Simulation summary

Crystal & Space group & Case & Theory & Result \\
\hline
Ga2Cd3O6 & R3m, No. 160 & -1.5% uniaxial strain parallel to [11-20] & PBEsol & cell parameter a 3.351 Å; c 45.47 Å; crystallographic density Dx 6.544 g/cm3; average nearest-neighbor distance 2.057 Å; smallest first-neighbour distance of oxygen 1.918 Å; longest O bond length in the first coordination shell 2.207 Å \\
Cu2PF & R-3m, No. 166 & at 4 gigapascals & PBEsol & cell parameter a 2.952 Å; c 18.62 Å; crystallographic density Dx 6.277 g/cm3; average nearest-neighbor distance 2.304 Å; smallest first-neighbour distance of phosphorus 2.304 Å; longest P bond length in the first coordination shell 2.304 Å \\